Calculated properties

compound & symmetry & theory & formation energy per atom [eV per atom] \\
\hline
palladium indium silicide Pd3InSi4 & Imm2, orthorhombic & r2SCAN meta-GGA & -0.3 \\